DFT results

Ba$_3$Si$_4$P$_6$(001) slab (P2$_1$/m), top layer 2 P, then Ba by r²SCAN → surface energy 0.7 J/m^2
MnPtTeO$_6$(0001) slab (P$\bar{3}$1c), top layer a half-occupied layer of Mn, then 3 O by r2SCAN+U → surface energy 0.8 J/m^2
Dy2O2(SO4) (C2/c), (001) surface, ending in Dy over O by r²SCAN → surface energy 1.1 J/m^2
(001) monoclinic Ag₂Pd(NO₂)₄ surface (P2₁/c, No. 14), outermost layer O (out of AgN₂O), subsurface O, AgN₂ (out of AgN₂O) and 3 O by r²SCAN → surface energy 0.1 J/m^2
YSn2 (Cmcm), (001) surface, ending in YSn2 over YSn2 by r²SCAN → surface energy 1.0 J/m^2
C12H12CdO6 (C2221), (011) surface, ending in H over HO by r2SCAN+rVV10 → surface energy 0.5 J/m^2
schafarzikite-type MnSb$_2$O$_4$(100) slab, top layer SbO$_2$, then Sb by r2SCAN+U → surface energy 0.4 J/m^2
YZnSn (P63/mmc), (10-14) surface, ending in Zn over Sn by r²SCAN → surface energy 1.0 J/m^2